First-principles data

## Hf3Zr2CN4 (space group I4/mmm, #139), Ta-on-Zr substitution, 1 in every 10 substituted
HSE06 results
remark: doubtful
DOS within ~0.4 eV of E_F: 0.221 states/eV per atom

## V2AuS4(110) (space group Imm2, #44), 15.3 Å thick film
rMS-RPBEl results
work function: 4.7 eV

## CrGaSe3 (space group Cmc21, #36)
SOGGA results
magnetization M: 0.6 μ_B/atom

## MgCu9Sn2 (space group R-3m, #166)
PBEsol results
ΔH_f: 0.0 eV per atom

## Ti3MoCo2Si3 (space group Amm2), (010) surface, 5.4 Å film
r2SCAN results
mean distance to the closest neighbouring atom: 2.427 angstrom
film thickness measured between the outermost atomic centers: 4.088 angstrom
minimum distance between any two atoms: 2.305 angstrom

## ordered Ca2Cu4Si0.5Ge0.5As3 (space group I-42m, #121)
r2SCAN results
mean atomic volume: 17 Å3/atom

## Sc6FeZn5 (space group Immm, #71)
r2SCAN results
ΔH_f: -0.3 eV per atom

## CaRh2GaGe(100) (space group I4mm, #107), 6.2 Å thick film
SG4 results
remark: doubtful: it includes the strain energy of another functional's geometry
surface energy γ: 1.7 J/m^2

## AgSbS(100) (space group Pnma, #62), 12.3 Å thick film
LDA results
valence band maximum below the vacuum level: 4.9 eV

## platinum sesquisulfide (space group R-3m, #166)
HSE06 results
DOS within ~0.4 eV of E_F: 0.188 states/eV per atom

## V3Co7(100) (space group C2/m, #12), 12.4 Å thick film
EV93 results
remark: doubtful
magnetization M: 0.3 μ_B/atom

## Sr2Pd2Bi3, (100) film, about 11 Å thick (on the ordered crystal's own axes), with Sb for the outermost Bi
r2SCAN results
remark: doubtful
work function: 3.1 eV

## MgHg2S3 (space group Cm, #8)
PET-MAD-S 1.6 (machine-learned potential) results
G_VRH: 14.55 GPa
polycrystalline Young's modulus (Hill): 40.15 GPa
isotropic Poisson ratio (VRH): 0.380
speed of sound (longitudinal, polycrystalline): 3.599 km/s
isotropic aggregate V_S: 1.586 km/s
elastic Debye temperature θ_D: 182.4 K

## Mo2AsP2 (space group Cm, #8)
LDA results
DOS within ~0.4 eV of E_F: 0.420 states/eV per atom

## Cu6SbAsSe8 (space group Amm2, #38)
HSE06 results
remark: doubtful: it includes the strain energy of another functional's geometry
E_mix (ref. Cu3AsSe4 and Cu3SbSe4, both Pmm2): 4.866 meV/atom

## CsAg3Se2(100) (space group C2/m, #12), 22.8 Å thick film
PBEsol results
work function: 3.8 eV

## La2RhSn4(110) (space group Amm2, #38), 6.5 Å thick film
PBEsol results
surface energy γ: 0.9 J/m^2

## Rb8Na4BiAs3 (space group Imm2, #44)
MACE-MPA-0 (machine-learned potential) results
mean atomic volume: 40 Å3/atom

## platinum disulphide (space group Fd-3m, #227), neutral antisite S on the Pt sublattice, simulation box of 24 atoms
HSE06 results
mean radial displacement of the defect's first coordination shell (positive outward): 0.040 angstrom
largest host-atom relaxation distance: 0.061 angstrom

## Co4InSn4Pb3 (space group Amm2, #38)
vdW-DF-cx results
computed band gap: 0.0 eV

## KFeAgF6(100) (space group C2, #5), 8.8 Å thick film
optB88-vdW results
magnetization M: 0.4 μ_B/atom

## CoPdP (space group P4/nmm), (100) surface, 3.6 Å film
MACE-MPA-0 (machine-learned potential) results
surface energy γ: 1.5 J/m^2

## BaAlSnH (space group P3m1), (11-20) surface, 11.4 Å film
HSE06 results
electron affinity: 3.2 eV

## Y3Pd12In (space group P4/mmm, #123)
r2SCAN results
cell length a: 4.085 angstrom
c lattice constant: 16.19 angstrom

## Zr2NiIr3 (space group R-3m)
r2SCAN results
ΔH_f: -0.7 eV per atom

## V4Fe5Al (space group P4/mmm, #123)
PET-OMat-S (machine-learned potential) results
B_0: 193 GPa

## HP2-silicon(IV) sulfide (space group P21/c, #14), Ru-on-Si substitution (site 1 of 3), 1 in every 12 substituted
r2SCAN0 results
computed largest gap near E_F: 2.678 eV
computed occupied-unoccupied gap: 2.678 eV

## NaCl-type gallium monotelluride(001), 17.4 Å thick film
r2SCAN-L results
surface energy γ: 0.1 J/m^2

## W2MoGe3Si3 (space group Cm, #8), neutral vacancy on the Si sublattice (next to 3 Ge, 2 Mo, 2 Si and 3 W), pure-element reservoirs, 27-atom supercell
r2SCAN+rVV10 results
remark: doubtful: it includes the strain energy of another functional's geometry
defect formation energy: 2.4 eV

## ordered InAs0.4Sb0.6 (space group C2/m, #12)
HSE06 results
DOS within ~0.4 eV of E_F: 0.458 states/eV per atom

## Zn4SSe3 (space group I-42m), Br substituting for Se (site 2 of 2), 1 in 12
r2SCAN results
substitution energy E_sub: 1.8 eV

## ordered Zr0.5Ti0.5TaN2 (space group Pmm2, #25)
optB88-vdW results
DOS within ~0.4 eV of E_F: 0.375 states/eV per atom